silver chromium thiophosphate (AgCrP2S6) [P2/c, monoclinic] by PBEsol+DMFT (remark: not the ground state) => largest paramagnetic-state d-shell local moment at long times 3.141 Bohr magnetons, maximum instantaneous local moment of a d shell 3.349 Bohr magnetons
PbMn2I6 [C2/m, monoclinic] by PBEsol+DMFT => largest paramagnetic-state d-shell local moment at long times 4.880 Bohr magnetons, maximum instantaneous local moment of a d shell 4.892 Bohr magnetons
MgRh6Si4 [P-6m2, hexagonal], Sb on the Si site (Sb_Si) (9-fold site), substituted fraction x = 1/12 by PBEsol+DMFT => largest paramagnetic-state d-shell local moment at long times 0.046 Bohr magnetons, maximum instantaneous local moment of a d shell 1.163 Bohr magnetons
iron oxybromide (FeOBr) [P2/c, monoclinic], neutral native Br interstitial (Br_i), periodic cell with 24 atoms by PBEsol+DMFT => largest paramagnetic-state d-shell local moment at long times 4.754 Bohr magnetons, maximum instantaneous local moment of a d shell 4.777 Bohr magnetons
ZrMoN [P4/nmm] by PBEsol+DMFT => largest paramagnetic-state d-shell local moment at long times 0.016 Bohr magnetons, maximum instantaneous local moment of a d shell 1.738 Bohr magnetons, quasiparticle mass enhancement 1.076
Heusler NbCo2Al, Ga on the Al site (Ga_Al), substituted fraction x = 1/8 by PBEsol+DMFT => largest paramagnetic-state d-shell local moment at long times 0.581 Bohr magnetons, maximum instantaneous local moment of a d shell 1.708 Bohr magnetons
RbCrSe2 [P-3m1, trigonal], (11-20)-oriented surface, 3.8 Å thin film by PBEsol+DMFT => largest paramagnetic-state d-shell local moment at long times 3.127 Bohr magnetons, maximum instantaneous local moment of a d shell 3.389 Bohr magnetons
Hf4Co7Ge6 [Im-3m] by PBEsol+DMFT => largest paramagnetic-state d-shell local moment at long times 0.156 Bohr magnetons, maximum instantaneous local moment of a d shell 1.421 Bohr magnetons
PdAgF4 [C2/c] by PBEsol+DMFT => largest paramagnetic-state d-shell local moment at long times 0.970 Bohr magnetons, maximum instantaneous local moment of a d shell 1.223 Bohr magnetons
cobalt(II) selenide (CoSe) [R-3m, rhombohedral], atomically thin sheet, N = 2 layers by PBEsol+DMFT => largest paramagnetic-state d-shell local moment at long times 0.337 Bohr magnetons, maximum instantaneous local moment of a d shell 1.528 Bohr magnetons, quasiparticle mass enhancement 1.620
Co3Al2Si [P4/mmm, tetragonal], Ga on the Al site (Ga_Al), substituted fraction x = 1/8 by PBEsol+DMFT => largest paramagnetic-state d-shell local moment at long times 0.271 Bohr magnetons, maximum instantaneous local moment of a d shell 1.330 Bohr magnetons
VW2 [I4/mmm, tetragonal] by PBEsol+DMFT => largest paramagnetic-state d-shell local moment at long times 0.000 Bohr magnetons, maximum instantaneous local moment of a d shell 1.780 Bohr magnetons, quasiparticle mass enhancement 1.078
gamma-trititanium pentoxide by PBEsol+DMFT => largest paramagnetic-state d-shell local moment at long times 0.408 Bohr magnetons, maximum instantaneous local moment of a d shell 1.332 Bohr magnetons
WRu3Ge4 [R3, rhombohedral], neutral vacancy on the W sublattice (V_W), periodic cell with 32 atoms by PBEsol+DMFT => largest paramagnetic-state d-shell local moment at long times 0.118 Bohr magnetons, maximum instantaneous local moment of a d shell 1.497 Bohr magnetons
Li3LaNb4O12 [Im-3, cubic] by PBEsol+DMFT => largest paramagnetic-state d-shell local moment at long times 0.115 Bohr magnetons, maximum instantaneous local moment of a d shell 1.414 Bohr magnetons
Hf4Nb2C3N3 [P2/m, monoclinic] by PBEsol+DMFT => largest paramagnetic-state d-shell local moment at long times 0.088 Bohr magnetons, maximum instantaneous local moment of a d shell 1.649 Bohr magnetons